Calculated properties

Pt2GeSi (P4/mmm, tetragonal) by PBE -> V/N 15.4 Å³/atom
Ge2Si3 (R-3m, rhombohedral) by HSE03 -> computed energy band gap 0.95 eV
Pb2SSe, two-dimensional structure, strained -0.75% along both in-plane axes by PBEsol (remark: doubtful) -> electron affinity (EA) 3.10 eV
Zr4CN3 (Pm-3m, cubic) by PET-OMat-S (machine-learned potential) -> bulk elastic modulus 236 GPa